First-principles data

rutile TiO₂ [P4₂/mnm], Ga_Ti defect / hybrid DFT (HSE06) (remark: further charges may be stable) / (+1/−1) defect level above the top of the valence band: 0.39 eV / (+1/−1) defect level below the bottom of the conduction band: 3.01 eV
Ba2MgGa2P4 [C2/m], interstitial H / hybrid DFT (HSE06) (remark: further charges may be stable) / (+1/−1) defect level above the top of the valence band: 0.90 eV / (+1/−1) defect level below the bottom of the conduction band: 0.01 eV
AgMg₂GaTe₄ [I-42m], V_Ag defect / r²SCAN+rVV10 with HSE06 band edges (remark: further charges may be stable) / (0/−1) defect level above the top of the valence band: 0.24 eV / (0/−1) defect level below the bottom of the conduction band: 1.94 eV
MoO₃ [Pna2₁], Oᵢ defect / r²SCAN with HSE06 band edges / (+2/+1) defect level above the top of the valence band: 0.98 eV / (+2/+1) defect level below the bottom of the conduction band: 2.10 eV / (+1/0) defect level above the top of the valence band: 1.88 eV / (+1/0) defect level below the bottom of the conduction band: 1.20 eV / (0/−2) defect level above the top of the valence band: 2.30 eV / (0/−2) defect level below the bottom of the conduction band: 0.78 eV
ordered Mg₀.₇₅Zn₀.₂₅O [Pmmm], Cl_O defect, 2s site at (0.5, 0, 0.24) / r²SCAN with HSE06 band edges / (+1/0) defect level above the top of the valence band: 4.85 eV / (+1/0) defect level below the bottom of the conduction band: 0.03 eV
Ba4B2ON4 [Cmce], K on Ba's site, site 8f at 0 0.19 0.31 / r²SCAN with HSE06 band edges (remark: further charges may be stable) / (0/−1) defect level above the top of the valence band: 0.56 eV / (0/−1) defect level below the bottom of the conduction band: 3.44 eV
orthorhombic Sc₂W₃O₁₂, Sc-site vanadium / hybrid DFT (HSE06) / (+2/+1) defect level above the top of the valence band: 1.01 eV / (+2/+1) defect level below the bottom of the conduction band: 4.74 eV / (+1/0) defect level above the top of the valence band: 2.36 eV / (+1/0) defect level below the bottom of the conduction band: 3.39 eV / (0/−1) defect level above the top of the valence band: 4.50 eV / (0/−1) defect level below the bottom of the conduction band: 1.24 eV
beta-Si₃N₄ [P6₃/m], B_N defect, on the 2c lattice site with fractional coordinates 1/3, 2/3, 0.25 / r²SCAN with HSE06 band edges / (−1/−2) defect level above the top of the valence band: 4.93 eV / (−1/−2) defect level below the bottom of the conduction band: 0.84 eV
CuInSiS₄ [I-4], Sn_In defect / DD-RSH-CAM / (+1/0) defect level above the top of the valence band: 2.26 eV / (+1/0) defect level below the bottom of the conduction band: 1.13 eV / (0/−1) defect level above the top of the valence band: 2.42 eV / (0/−1) defect level below the bottom of the conduction band: 0.98 eV
ZnMoTeO₆ [P2₁2₁2], V_O defect, Wyck. 4c, x/a = 0.15, y/b = 0.28, z/c = 0.57 / hybrid DFT (HSE06) / (+2/+1) defect level above the top of the valence band: 2.92 eV / (+2/+1) defect level below the bottom of the conduction band: 1.21 eV
Ca₄Nb₂O₉ [P2₁/c], N_O defect, 4e site (0.48, 0.21, 0.22) / r²SCAN with HSE06 band edges (remark: further charges may be stable) / (+3/+2) defect level above the top of the valence band: 1.42 eV / (+3/+2) defect level below the bottom of the conduction band: 3.53 eV / (+2/+1) defect level above the top of the valence band: 2.14 eV / (+2/+1) defect level below the bottom of the conduction band: 2.81 eV / (+1/−1) defect level above the top of the valence band: 2.17 eV / (+1/−1) defect level below the bottom of the conduction band: 2.78 eV
ordered AgInSe₀.₅S₁.₅ [C2], V_In defect / hybrid DFT (HSE06) / (+1/−1) defect level above the top of the valence band: 0.52 eV / (+1/−1) defect level below the bottom of the conduction band: 0.83 eV / (−1/−3) defect level above the top of the valence band: 1.33 eV / (−1/−3) defect level below the bottom of the conduction band: 0.01 eV
M-type LuTaO₄ [C2/c], Taᵢ defect / r²SCAN with HSE06 band edges / (+5/+3) defect level above the top of the valence band: 3.19 eV / (+5/+3) defect level below the bottom of the conduction band: 2.53 eV / (+3/+2) defect level above the top of the valence band: 3.52 eV / (+3/+2) defect level below the bottom of the conduction band: 2.19 eV / (+2/+1) defect level above the top of the valence band: 3.60 eV / (+2/+1) defect level below the bottom of the conduction band: 2.12 eV
Pr2MoB2O9 [P-1], B vacancy, site 2i at 0.24 0.75 0.84 / r²SCAN with HSE06 band edges (remark: further charges may be stable; 4f levels left out) / (+2/+1) defect level above the top of the valence band: 0.83 eV / (+2/+1) defect level below the bottom of the conduction band: 3.91 eV / (+1/−1) defect level above the top of the valence band: 1.79 eV / (+1/−1) defect level below the bottom of the conduction band: 2.94 eV / (−1/−3) defect level above the top of the valence band: 3.13 eV / (−1/−3) defect level below the bottom of the conduction band: 1.61 eV
NaSmSe2 [R-3m], Sm on Na's site / r²SCAN+rVV10 with HSE06 band edges (remark: further charges may be stable; 4f levels left out) / (+2/+1) defect level above the top of the valence band: 2.40 eV / (+2/+1) defect level below the bottom of the conduction band: 0.14 eV / (+1/0) defect level above the top of the valence band: 2.50 eV / (+1/0) defect level below the bottom of the conduction band: 0.04 eV
Ca₂Sb₂S₅ [P2₁/c], F_S defect, 4e site (0.5, 0.01, 0.65) / r²SCAN+rVV10 with HSE06 band edges / (+1/−1) defect level above the top of the valence band: 1.11 eV / (+1/−1) defect level below the bottom of the conduction band: 1.03 eV
NaCdAs [Pnma], C_As defect / r²SCAN with HSE06 band edges / (0/−1) defect level above the top of the valence band: 0.04 eV / (0/−1) defect level below the bottom of the conduction band: 0.19 eV
Sr₂Zr₇O₁₆ [R-3], Zrᵢ defect / hybrid DFT (HSE06) / (+4/+3) defect level above the top of the valence band: 3.60 eV / (+4/+3) defect level below the bottom of the conduction band: 2.07 eV / (+3/+2) defect level above the top of the valence band: 3.67 eV / (+3/+2) defect level below the bottom of the conduction band: 2.00 eV / (+2/+1) defect level above the top of the valence band: 4.30 eV / (+2/+1) defect level below the bottom of the conduction band: 1.37 eV
ordered AgGa₀.₅Al₀.₅Se₂ [I-4], Mg_Al defect / hybrid DFT (HSE06) / (0/−1) defect level above the top of the valence band: 0.24 eV / (0/−1) defect level below the bottom of the conduction band: 1.64 eV
Ca₂TiSnSi₂O₁₀ [P-1], Al_Ti defect / hybrid DFT (HSE06) / (+1/0) defect level above the top of the valence band: 1.04 eV / (+1/0) defect level below the bottom of the conduction band: 4.01 eV / (0/−1) defect level above the top of the valence band: 1.33 eV / (0/−1) defect level below the bottom of the conduction band: 3.72 eV
Cu₂SiS₃ [Cmc2₁], Si_Cu defect / r²SCAN with HSE06 band edges (remark: further charges may be stable) / (+3/+1) defect level above the top of the valence band: 0.29 eV / (+3/+1) defect level below the bottom of the conduction band: 2.10 eV / (+1/−1) defect level above the top of the valence band: 1.55 eV / (+1/−1) defect level below the bottom of the conduction band: 0.84 eV
zinc-blende GaP [F-43m], vacancy of P next to interstitial H / hybrid DFT (HSE06) (remark: v_P–H_i can rearrange into a lower defect) / (+2/0) defect level above the top of the valence band: 0.83 eV / (+2/0) defect level below the bottom of the conduction band: 1.40 eV / (0/−1) defect level above the top of the valence band: 1.61 eV / (0/−1) defect level below the bottom of the conduction band: 0.63 eV
CuGaTeS [Cc], Tm on Cu's site / r²SCAN with HSE06 band edges (remark: further charges may be stable; 4f levels left out) / (+2/0) defect level above the top of the valence band: 0.86 eV / (+2/0) defect level below the bottom of the conduction band: 0.76 eV
Cu₂MgSiSe₃S [Cm], V_S defect / r²SCAN with HSE06 band edges / (+2/0) defect level above the top of the valence band: 0.64 eV / (+2/0) defect level below the bottom of the conduction band: 1.58 eV